{"formula": "Sc4IrCo3", "sg": "P4/mmm", "xc": "SevenNet-l3i5 (machine-learned potential)", "formation energy [eV per atom]": -0.57}
{"formula": "Cu4AgAl", "sg": "C2/m", "xc": "PBEsol+D3(BJ)", "remark": "doubtful: it includes the strain energy of another functional's geometry", "formation energy [eV per atom]": -0.06}
{"formula": "Sr4Pd2Au", "sg": "R-3m", "case": "R-3m ordered phase, 50% dissimilar pairs", "xc": "DFT-r2SCAN", "formation energy [eV per atom]": -0.56}
{"formula": "CrMnCo4Al2", "sg": "P4/mmm", "xc": "DFT-r2SCAN", "formation energy [eV per atom]": -0.30}
{"formula": "ZrI2", "sg": "R3m", "xc": "rev-vdW-DF2", "formation energy [eV per atom]": -1.21, "experimental value": "ZrI2 (phase not stated): formation enthalpy = -259 kJ/mol (298 K)"}
{"formula": "BeFeSi", "sg": "I4mm", "xc": "DFT-HSE06", "formation energy [eV per atom]": -0.08}
{"formula": "Pb3Se2Te", "sg": "P31m", "xc": "PET-OMAD-S (machine-learned potential)", "formation energy [eV per atom]": -0.33}
{"formula": "Sn2SeS3", "sg": "Pmc2_1", "xc": "DFT-HSE06", "remark": "doubtful: it includes the strain energy of another functional's geometry", "formation energy [eV per atom]": -0.14}